Calculated properties

## IrCuZnGa, (100) film, about 10 Å thick, with Ag for the outermost Cu
r2SCAN meta-GGA results
electron work function: 4.51 eV

## orthorhombic Sr2Si (Pnma), neutral Sr vacancy (3-fold site), 24-atom cell
r2SCAN meta-GGA results
calculated largest gap near EF: 0.806 eV
calculated gap between the highest occupied and lowest unoccupied levels: 0.000 eV

## pilsenite (Bi4Te3), Y incorporated on the Bi sublattice (6-fold site), on 1 of 16 sublattice sites
r2SCAN meta-GGA results
a: 4.460 Å
unit cell dimension c: 44.02 Å
⟨d⟩ from the doped site to its 6 NNs: 3.112 Å
relative change in mean atomic volume: 0.450 %

## Ta2Mo9 (P-1)
DFT (PBEsol) results
remark: doubtful: it relaxed to a cell whose proportions differ from the given one's by over 8%
bulk modulus B: 268 GPa